Relaxed structures from a DFT study of the aqueous cleavage of the Sn-O bond of Sn(CH3)(OH)2-OSn(OH)2CH3 (a cluster model of a tin-oxo resist) by HO2⁻ (keeping its O-O bond); 3 further explicit waters

They can include metastable forms and fragments. Learned potentials proposed many of the starting structures.

An intermediate (2 C, 17 H, 10 O and 2 Sn atoms, charge -1, singlet), relaxed in B3LYP-D4 in a continuum of water:
31
pbc="F F F"
C 0.49 1.422 3.386
Sn 0.536 0.241 1.606
O 1.792 -1.345 1.239
O -0.832 -1.253 2.21
O -0.621 0.7 0.02
Sn -0.496 0.165 -1.901
C 0.059 1.591 -3.381
O -0.066 -1.807 -2.038
O -1.113 -3.09 0.213
O 2.6 -1.164 -1.249
O 2.051 0.136 -1.572
O 2.086 1.363 0.598
O -3.214 0.408 0.685
O -2.495 -0.129 -2.189
H -0.561 1.595 3.655
H 0.991 0.855 4.183
H 1.009 2.373 3.209
H 1.326 -2.178 1.418
H -1.713 -0.863 2.319
H -0.858 2.056 -3.768
H 0.707 2.339 -2.907
H 0.599 1.068 -4.18
H 0.896 -1.927 -1.917
H -3.61 1.29 0.745
H 2.304 -1.311 -0.289
H 2.926 1.33 1.081
H 2.189 0.705 -0.694
H -1.02 -2.419 0.938
H -0.751 -2.644 -0.586
H -2.964 -0.077 -1.335
H -2.248 0.572 0.504

The products' complex (2 C, 17 H, 10 O and 2 Sn atoms, charge -1, singlet), relaxed in B3LYP-D4 in a continuum of water:
31
pbc="F F F"
C 4.107 1.023 -1.12
Sn 2.189 0.298 -0.511
O 1.497 0.521 1.417
O 2.843 -1.628 -0.014
O 0.819 -0.521 -1.781
Sn -2.294 -0.409 0.506
C -4.062 0.261 1.477
O 0.119 -2.995 -0.857
O -1.006 1.088 1.706
O -1.629 0.713 -1.114
O -1.369 2.106 -0.801
O -2.921 -1.803 -0.855
O 1.196 2.185 -0.745
O -1.055 -1.789 1.332
H 4.814 0.185 -1.188
H 4.452 1.752 -0.373
H 4.004 1.517 -2.096
H 1.708 -0.281 1.921
H 2.103 -2.257 -0.047
H -3.989 0.007 2.543
H -4.129 1.349 1.347
H -4.923 -0.24 1.016
H 0.371 -2.141 -1.291
H -0.011 0.871 1.612
H -1.121 1.912 1.192
H -0.265 -2.687 -0.005
H -0.343 2.145 -0.811
H 1.502 2.607 -1.562
H -2.174 -2.348 -1.155
H -0.03 -0.035 -1.68
H -0.402 -1.406 1.938

The reactants' complex (2 C, 17 H, 10 O and 2 Sn atoms, charge -1, singlet), relaxed in B3LYP-D4 in a continuum of water:
31
pbc="F F F"
C -3.28 0.955 0.183
Sn -1.203 0.853 0.66
O 0.12 2.322 0.173
O -0.268 -0.797 1.376
O -0.654 0.08 -1.317
Sn 1.316 -0.712 -1.974
C 0.745 -0.639 -4.028
O 0.704 -2.209 -0.723
O 2.17 0.812 -0.947
O -0.472 -0.241 4.412
O -1.028 -1.431 3.796
O 3.184 -1.586 -2.224
O 2.446 -0.092 1.686
O -1.22 1.526 2.655
H -3.39 1.45 -0.792
H -3.801 1.521 0.967
H -3.666 -0.072 0.13
H 0.331 2.853 0.957
H 0.03 -1.412 0.656
H 0.4 0.377 -4.261
H -0.073 -1.356 -4.183
H 1.611 -0.905 -4.649
H 1.442 -2.81 -0.536
H 1.484 1.436 -0.609
H -1.051 0.627 -2.013
H 3.683 -1.601 -1.393
H -0.724 -1.33 2.843
H 2.502 0.227 0.756
H 1.5 -0.349 1.752
H -2.037 2.009 2.852
H -0.799 0.494 3.795

An intermediate (2 C, 17 H, 10 O and 2 Sn atoms, charge -1, singlet), relaxed in B3LYP-D4 in a continuum of water:
31
pbc="F F F"
C -1.245 -3.07 -0.158
Sn -0.169 -1.892 -1.57
O -0.945 -2.7 -3.305
O -0.712 0.006 -2.093
O 0.829 -0.784 0.134
Sn -0.184 0.28 1.583
C -2.31 0.334 1.516
O 0.103 -1.167 3
O 1.093 1.556 2.425
O -0.412 1.844 -0.27
O 0.708 2.641 -0.768
O 2.637 0.946 -0.796
O 1.712 -2.257 -2.209
O 1.118 4.106 1.301
H -0.518 -3.588 0.483
H -1.866 -2.398 0.449
H -1.87 -3.79 -0.701
H -0.534 -2.323 -4.098
H -1.333 0.015 -2.837
H -2.689 -0.414 2.224
H -2.643 1.343 1.794
H -2.623 0.097 0.491
H 1.043 -1.366 3.129
H 1.062 2.468 2.05
H 1.908 1.669 -0.783
H 3.247 1.182 -0.082
H 1.566 -0.205 -0.22
H 2.377 -1.951 -1.573
H -0.596 1.211 -1.032
H 0.935 3.597 0.433
H 0.31 4.608 1.483

An intermediate (2 C, 17 H, 10 O and 2 Sn atoms, charge -1, singlet), relaxed in B3LYP-D4 in a continuum of water:
31
pbc="F F F"
C 2.82 0.172 -2.592
Sn 0.838 0.043 -1.805
O 0.179 2.01 -2.119
O -0.756 -0.579 -2.89
O 0.519 0.572 0.179
Sn -0.949 -0.153 1.78
C -2.345 -0.807 0.298
O -1.51 1.822 1.992
O 0.76 0.007 2.938
O 0.189 -2.273 1.346
O 1.395 -2.391 2.134
O -1.868 -0.985 3.43
O -1.779 3.044 -0.484
O 0.945 -1.934 -1.012
H 2.78 0.697 -3.557
H 3.228 -0.84 -2.718
H 3.43 0.744 -1.879
H 0.082 2.207 -3.063
H -0.819 -1.546 -2.839
H -1.896 -1.606 -0.305
H -3.244 -1.176 0.811
H -2.591 0.052 -0.339
H -0.949 2.293 2.627
H 1.377 0.626 2.518
H 0.506 1.541 0.235
H -1.352 -0.828 4.235
H 1.386 -1.49 2.58
H -1.09 2.655 -1.077
H -1.645 2.613 0.394
H 1.816 -2.325 -1.18
H 0.544 -2.163 0.359
